First-principles data

Calculations on a freestanding [2-1-10]-oriented nanowire, 1.06 nm in diameter, of Cu2Al3 in P-3m1, #164 (25 atoms per unit cell, composition Al15Cu10, T = 300 K, transport along the wire axis) with r2SCAN (remark: not checked against measurements; magnetic here, unlike the bulk, perhaps spuriously; not relaxed again in its lowest spin state; another spin state competes) yield a Sharvin conductance at a Fermi-level offset of -0.2 eV of 7.08 G₀, a Sharvin conductance at a Fermi-level offset of -0.1 eV of 7.30 G₀, a Sharvin conductance at a Fermi-level offset of +0.1 eV of 7.63 G₀ and a Sharvin conductance at a Fermi-level offset of +0.2 eV of 6.65 G₀. With r2SCAN, we obtain for a free-standing 0.95 nm diameter [2-1-10] nanowire of Al3Ir in P63/mmc (20 atoms per repeat, as Al15Ir5, 300 K, current along the wire) (remark: not checked against measurements; another spin state competes) a Sharvin conductance at a Fermi-level offset of -0.2 eV of 3.46 G₀, a Sharvin conductance at a Fermi-level offset of -0.1 eV of 3.94 G₀, a Sharvin conductance at a Fermi-level offset of +0.1 eV of 3.76 G₀ and a Sharvin conductance at a Fermi-level offset of +0.2 eV of 3.21 G₀. With PBEsol on rescaled r²SCAN geometries, we obtain for a freestanding [0001]-oriented nanowire, 1.59 nm in diameter, of WC in P-6m2, #187 (54 atoms per unit cell, composition W27C27, T = 300 K, transport along the wire axis) (remark: not checked against measurements; functionals differ widely on its moments) a ballistic conductance Gb of 21.4 G₀, a G_ballistic/A of 0.840 ×10¹⁵ S/m², a specific ballistic conductance (G/A) divided by its bulk value of 3.43 and a relative conductivity σ/σ_bulk (constant-τ approximation, same τ for both) of 2.10. Calculations on a freestanding [2-1-10]-oriented nanowire, 0.65 nm in diameter, of VSi2 in P6222, #180 (12 atoms per unit cell, composition V4Si8, T = 300 K, transport along the wire axis) with PBEsol on rescaled r²SCAN geometries (remark: not checked against measurements; partly reconstructed from the ideal cut; functionals differ widely on its moments) yield a Sharvin conductance at a Fermi-level offset of -0.2 eV of 2.09 G₀, a Sharvin conductance at a Fermi-level offset of +0.1 eV of 2.37 G₀ and a Sharvin conductance at a Fermi-level offset of +0.2 eV of 2.04 G₀. Calculations on a freestanding [100]-oriented nanowire, 1.05 nm in diameter, of Al3Hf in I4/mmm, #139 (D0₂₂ structure, 20 atoms per repeat, Al15Hf5, 300 K, current along the wire axis) with PBEsol on rescaled r²SCAN geometries (remark: not checked against measurements; partly reconstructed from the ideal cut) yield a Sharvin conductance at a Fermi-level offset of -0.2 eV of 5.81 G₀, a Sharvin conductance at a Fermi-level offset of -0.1 eV of 6.12 G₀, a Sharvin conductance at a Fermi-level offset of +0.1 eV of 6.48 G₀ and a Sharvin conductance at a Fermi-level offset of +0.2 eV of 6.45 G₀. With RPBE on rescaled r²SCAN geometries, we obtain for a freestanding [110]-oriented nanowire, 0.8 nm in diameter, of HfN in Fm-3m, #225 (14 atoms per unit cell, composition Hf7N7, T = 300 K, transport along the wire axis) (remark: not checked against measurements; another spin state competes) a Sharvin conductance at a Fermi-level offset of -0.2 eV of 2.09 G₀, a Sharvin conductance at a Fermi-level offset of -0.1 eV of 2.07 G₀, a Sharvin conductance at a Fermi-level offset of +0.1 eV of 3.39 G₀ and a Sharvin conductance at a Fermi-level offset of +0.2 eV of 2.91 G₀. Calculations on a free-standing 0.87 nm diameter [2-1-10] nanowire of Pd2Si in P-62m (27 atoms per repeat, as Pd18Si9, 300 K, current along the wire) with r2SCAN (remark: not checked against measurements; partly reconstructed from the ideal cut; very sensitive to the Fermi level) yield a Sharvin conductance at a Fermi-level offset of -0.2 eV of 1.76 G₀, a Sharvin conductance at a Fermi-level offset of -0.1 eV of 1.67 G₀, a Sharvin conductance at a Fermi-level offset of +0.1 eV of 5.22 G₀ and a Sharvin conductance at a Fermi-level offset of +0.2 eV of 3.55 G₀. Calculations on a freestanding [0001]-oriented nanowire, 1.02 nm in diameter, of Ta2N in P-3m1, #164 (30 atoms per unit cell, composition Ta20N10, T = 300 K, transport along the wire axis) with RPBE on rescaled r²SCAN geometries (remark: not checked against measurements; functionals differ widely on its moments; another spin state competes) yield a Sharvin conductance at a Fermi-level offset of -0.2 eV of 3.36 G₀, a Sharvin conductance at a Fermi-level offset of -0.1 eV of 2.90 G₀, a Sharvin conductance at a Fermi-level offset of +0.1 eV of 3.14 G₀ and a Sharvin conductance at a Fermi-level offset of +0.2 eV of 2.70 G₀.